At the PBEsol level, Y6AuAg5 (P2/m) (remark: doubtful: it relaxed to a cell whose proportions differ from the given one's by over 8%; without LO-TO splitting) shows a maximum zone-center phonon frequency (no LO-TO splitting) of 163 cm⁻¹.
At the PBEsol level, V3Ti2C4 (C2/m, #12) (remark: without LO-TO splitting) shows a maximum zone-center phonon frequency (no LO-TO splitting) of 749 cm⁻¹.
According to PBEsol, NiCo3Fe3 (I4mm, #107) (remark: without LO-TO splitting) has a maximum zone-center phonon frequency (no LO-TO splitting) of 317 cm⁻¹.
At the PBEsol level, W3V4Ti2 (P-3m1, #164) (remark: without LO-TO splitting) shows a maximum zone-center phonon frequency (no LO-TO splitting) of 270 cm⁻¹.
According to MACE-MPA-0 (machine-learned potential), ordered In0.2Al0.8P0.8As0.2 (Imm2, #44) (remark: without LO-TO splitting) has a maximum zone-center phonon frequency (no LO-TO splitting) of 435 cm⁻¹.
According to PET-MAD-S 1.6 (machine-learned potential), Sn3Ge4 (C2/m, #12) (remark: without LO-TO splitting) has a maximum zone-center phonon frequency (no LO-TO splitting) of 259 cm⁻¹.
At the PBEsol level, RhRuTe4 (P2_1/c, #14) (remark: without LO-TO splitting) shows a maximum zone-center phonon frequency (no LO-TO splitting) of 226 cm⁻¹.
At the EAM (force field) level, Pd4Pt4Fe (I4/mmm, #139) (remark: without LO-TO splitting) shows a maximum zone-center phonon frequency (no LO-TO splitting) of 200 cm⁻¹.
At the PBEsol level, In5AsSb4 (Imm2) (remark: without LO-TO splitting) shows a maximum zone-center phonon frequency (no LO-TO splitting) of 205 cm⁻¹.
At the PBEsol level, Ga2Ti2Mg (P4/mbm, #127) (remark: without LO-TO splitting) shows a maximum zone-center phonon frequency (no LO-TO splitting) of 303 cm⁻¹.
According to rVV10, Sn2NbS4Se2 (C2/m, #12) (remark: without LO-TO splitting) has a maximum zone-center phonon frequency (no LO-TO splitting) of 296 cm⁻¹.
At the MACE-MPA-0+D3(BJ) (machine-learned potential) level, Sn2Ti2ZrS10 (C2/m, #12) (remark: without LO-TO splitting) shows a maximum zone-center phonon frequency (no LO-TO splitting) of 344 cm⁻¹.
According to MACE-MPA-0 (machine-learned potential), NiPt4Fe4 (I4/mmm, #139) (remark: without LO-TO splitting) has a maximum zone-center phonon frequency (no LO-TO splitting) of 213 cm⁻¹.
According to PBEsol, ordered LiBr0.5I0.5 (Cm, #8) (remark: without LO-TO splitting) has a maximum zone-center phonon frequency (no LO-TO splitting) of 348 cm⁻¹.
According to MACE-MPA-0 (machine-learned potential), In5Se (Cm, #8) (remark: without LO-TO splitting) has a maximum zone-center phonon frequency (no LO-TO splitting) of 117 cm⁻¹.
At the PBEsol level, Cu3Ag2 (P4/nmm, #129) (remark: without LO-TO splitting) shows a maximum zone-center phonon frequency (no LO-TO splitting) of 246 cm⁻¹.
According to PBEsol, η-Ti3N2 (remark: without LO-TO splitting) has a maximum zone-center phonon frequency (no LO-TO splitting) of 562 cm⁻¹.
At the PBEsol level, Co3IrRu (Imm2, #44) (remark: without LO-TO splitting) shows a maximum zone-center phonon frequency (no LO-TO splitting) of 254 cm⁻¹.
At the MACE-MPA-0 (machine-learned potential) level, AlGa2NAs2 (Cm, #8) (remark: without LO-TO splitting) shows a maximum zone-center phonon frequency (no LO-TO splitting) of 515 cm⁻¹.
According to PBEsol, Sn2Ag2Au3 (C2/m, #12) (remark: without LO-TO splitting) has a maximum zone-center phonon frequency (no LO-TO splitting) of 153 cm⁻¹.
At the PET-MAD-S 1.6 (machine-learned potential) level, ZnCaBa (C2/m, #12) (remark: without LO-TO splitting) shows a maximum zone-center phonon frequency (no LO-TO splitting) of 193 cm⁻¹.
At the SevenNet-l3i5+D3(BJ) (machine-learned potential) level, SrBa2B2O6 (C2/m, #12) (remark: without LO-TO splitting) shows a maximum zone-center phonon frequency (no LO-TO splitting) of 1189 cm⁻¹.
According to PET-OMAD-S (machine-learned potential), Al3Ti2 (I4/mmm, #139) (remark: without LO-TO splitting) has a maximum zone-center phonon frequency (no LO-TO splitting) of 338 cm⁻¹.
According to PET-OMat-S (machine-learned potential), Zr3ScY2N6 (C2/m, #12) (remark: without LO-TO splitting) has a maximum zone-center phonon frequency (no LO-TO splitting) of 547 cm⁻¹.
According to SevenNet-0 (machine-learned potential), CaKClBr2 (Cmcm, #63) (remark: without LO-TO splitting) has a maximum zone-center phonon frequency (no LO-TO splitting) of 212 cm⁻¹.
According to MACE-MPA-0 (machine-learned potential), ScGdSb (P4/nmm, #129) (remark: without LO-TO splitting) has a maximum zone-center phonon frequency (no LO-TO splitting) of 226 cm⁻¹.
According to PET-OMat-S (machine-learned potential), Au6Ag2Zn3 (C2/m) (remark: without LO-TO splitting) has a maximum zone-center phonon frequency (no LO-TO splitting) of 145 cm⁻¹.
According to PET-MAD-S 1.6 (machine-learned potential), ordered In0.5Ga1.5NAs (R3m, #160) (remark: without LO-TO splitting) has a maximum zone-center phonon frequency (no LO-TO splitting) of 614 cm⁻¹.
According to PET-OMat-S (machine-learned potential), In2CuLa (Cmcm, #63) (remark: without LO-TO splitting) has a maximum zone-center phonon frequency (no LO-TO splitting) of 153 cm⁻¹.
According to PBEsol, Sc2CoSiGe (C2/m) (remark: without LO-TO splitting) has a maximum zone-center phonon frequency (no LO-TO splitting) of 418 cm⁻¹.
According to PBEsol, ZnPd5 (P-62m, #189) (remark: without LO-TO splitting) has a maximum zone-center phonon frequency (no LO-TO splitting) of 222 cm⁻¹.
At the PBEsol level, Al3GaLa (I4mm, #107) (remark: without LO-TO splitting) shows a maximum zone-center phonon frequency (no LO-TO splitting) of 347 cm⁻¹.